First-principles data

Q: What does transition-state theory on optB88-vdW//r2SCAN+rVV10 give for the reaction O-H* + MoCp2H2 → O-MoH(C5H5)2* + H2 (MoCp2H2 = bis(cyclopentadienyl)dihydridomolybdenum) on hydroxylated m-ZrO2(-111) with 4.5 × 10¹⁴ bridging OH/cm² (in-plane cell area 1.33 nm², pressure of the gas 10 Pa) (remark: r2SCAN+rVV10 missed its lab check on sticking probabilities; includes a rearrangement of the surface; with estimated vibrations)?
A: The log10 of net reaction events per site per second at 150 °C, disregarding competing reactions is -10.5, the log10 of net reaction events per site per second at 250 °C, disregarding competing reactions is -8.7, the log10 of net reaction events per site per second at 350 °C, disregarding competing reactions is -7.4 and the log10 of net reaction events per site per second at 450 °C, disregarding competing reactions is -6.4.

Task: estimate the transition-state theory on optB88-vdW//r2SCAN+rVV10 result for the reaction [C2H2N3]* + MoCl5 → Cl* + [C2H2N3]MoCl4 at a full inhibitor layer of 1,2,4-triazole (bound by triazole + OH* → C2H2N3* + H2O; 3.4 per nm²) on amorphous SiO2 with 4.1 OH per nm² (1.45 nm² cell, gas at 10 Pa) (remark: not checked against measurements; one patch of a glass that a learned potential made; the slab has a lower form; with estimated vibrations).
Answer: log10 of net reaction events per site per second at 250 °C, disregarding competing reactions 0.6, log10 of net reaction events per site per second at 400 °C, disregarding competing reactions 0.5 and log10 of net reaction events per site per second at 550 °C, disregarding competing reactions 0.1

Task: estimate the transition-state theory on optB88-vdW//r2SCAN+rVV10 result for the reaction HfCl4 → HfCl3* + Cl* at a full inhibitor layer of 1-hexyne (bound by BuCCH → C6H9* + ½ H2; 6.3 per nm²) on clean (0001) facet of Ru (in-plane cell area 1.57 nm², pressure of the gas 10 Pa) (remark: not checked against measurements; from a constrained structure, not a true saddle; the final products' energy is unknown; the inhibitors move aside, over an unknown barrier; with estimated vibrations).
Answer: log10 of net reaction events per site per second at 150 °C, disregarding competing reactions -73.5, log10 of net reaction events per site per second at 250 °C, disregarding competing reactions -59.6 and log10 of net reaction events per site per second at 350 °C, disregarding competing reactions -50.1

Task: estimate the transition-state theory on rev-vdW-DF2//r2SCAN+rVV10 result for the reaction O-H* + Ru(EtCp)(dmpd) → O-Ru(dmpd)* + EtCpH (Ru(EtCp)(dmpd) = (2,4-dimethylpentadienyl)(ethylcyclopentadienyl)ruthenium) on amorphous HfO2 with 6.7×10¹⁴ OH/cm² (in-plane cell area 1.19 nm², pressure of the gas 10 Pa) (remark: this method missed its lab check on sticking probabilities; crowded by its periodic images; one patch of a glass that a learned potential made; with estimated vibrations).
Answer: log10 of net reaction events per site per second at 150 °C, disregarding competing reactions -12.4, log10 of net reaction events per site per second at 250 °C, disregarding competing reactions -10.4, log10 of net reaction events per site per second at 350 °C, disregarding competing reactions -9.1 and log10 of net reaction events per site per second at 450 °C, disregarding competing reactions -8.1

Q: What does transition-state theory on rev-vdW-DF2//r2SCAN+rVV10 give for the reaction N-H* + Hf(NMe2)4 → N-Hf(NMe2)3* + HNMe2 (Hf(NMe2)4 = tetrakis(dimethylamido)hafnium) at a full inhibitor layer of trichloro(propyl)silane (bound by Si(nPr)Cl3 + H* → SiC3H7Cl2* + HCl; 2.6 per nm²) on a-Si3N4 with 4.3 NH2/nm² and 4.3 NH/nm² (in-plane cell area 1.16 nm², pressure of the gas 10 Pa) (remark: not checked against measurements; an unconfirmed saddle; its edge-sharing tetrahedra may be unusually reactive; one patch of a glass that a learned potential made; the separated products may be too high; the slab has a lower form; with estimated vibrations)?
A: The log10 of net reaction events per site per second at 150 °C, disregarding competing reactions is -29.3, the log10 of net reaction events per site per second at 250 °C, disregarding competing reactions is -25.0 and the log10 of net reaction events per site per second at 350 °C, disregarding competing reactions is -22.0.

Task: estimate the transition-state theory on r2SCAN+rVV10 result for the reaction C2H3O2* + H2O → AcOH + OH* at a full inhibitor layer of acetic acid (bound by AcOH + OH* → C2H3O2* + H2O; 3.4 per nm²) on amorphous WO3 with 4.1 OH per nm² (a model of tungsten's native oxide) (1.46 nm² cell, gas at 10 Pa) (remark: this method missed its lab check on layers' densities and losses; a higher saddle may lie on the way; one patch of a glass that a learned potential made; other bonds change too; the loss may only thin the layer).
Answer: log10 of net reaction events per site per second at 150 °C, disregarding competing reactions -10.4, log10 of net reaction events per site per second at 250 °C, disregarding competing reactions -8.3, log10 of net reaction events per site per second at 350 °C, disregarding competing reactions -6.9 and log10 of net reaction events per site per second at 450 °C, disregarding competing reactions -5.8

Task: estimate the transition-state theory on r2SCAN+rVV10 result for the reaction Ru(EtCp)2 → C14H17Ru* + H* (by C-H scission; Ru(EtCp)2 = bis(ethylcyclopentadienyl)ruthenium) at a full inhibitor layer of 1-hexyne (bound by BuCCH → C6H9* + ½ H2; 6.1 per nm²) on clean (111) facet of Cu (in-plane cell area 1.48 nm², pressure of the gas 10 Pa) (remark: not checked against measurements; a surface atom is drawn up, over an unknown barrier; from a constrained structure, not a true saddle; the final products' energy is unknown; with estimated vibrations).
Answer: log10 of net reaction events per site per second at 150 °C, disregarding competing reactions -45.7, log10 of net reaction events per site per second at 250 °C, disregarding competing reactions -37.1 and log10 of net reaction events per site per second at 350 °C, disregarding competing reactions -31.2

Task: estimate the transition-state theory on r2SCAN+rVV10 result for the reaction Mo(CO)6 → Mo(CO)5* + CO at a full inhibitor layer of methanethiol (bound by MeSH + OH* → CH3S* + H2O; 4.5 per nm²) on amorphous Al2O3 with 7.2 OH per nm² (1.11 nm² cell, gas at 10 Pa) (remark: not checked against measurements; from a constrained structure, not a true saddle; one patch of a glass that a learned potential made; the slab has a lower form; with estimated vibrations).
Answer: log10 of net reaction events per site per second at 150 °C, disregarding competing reactions -26.8, log10 of net reaction events per site per second at 250 °C, disregarding competing reactions -21.6 and log10 of net reaction events per site per second at 350 °C, disregarding competing reactions -18.1